First-principles data

## monoclinic GaAlSb2 (Cm, monoclinic), neutral Al antisite on the Ga site (Al_Ga) (site 1 of 3), pure-element reservoirs, 36-atom supercell
PBE results
remark: doubtful: it includes the strain energy of another functional's geometry
defect formation energy: -0.1 eV

## trigonal SnSi7 (P3m1, trigonal), neutral Si vacancy (V_Si) (site 7 of 7), 32-atom cell, Si-rich growth conditions
SevenNet-0 (machine-learned potential) results
defect formation energy: 2.3 eV

## trigonal BeMg2S2Se (P3m1, trigonal), neutral Se antisite on the S site (Se_S) (next to 3 Be and 1 Mg), pure-element reservoirs, 24-atom supercell
revPBE results
remark: doubtful: it includes the strain energy of another functional's geometry
defect formation energy: 0.2 eV

## monoclinic InAl5PAs5 (Cm, monoclinic), neutral As vacancy (V_As) (site 5 of 5), pure-element reservoirs, 36-atom supercell
MACE-MPA-0 (machine-learned potential) results
defect formation energy: 2.7 eV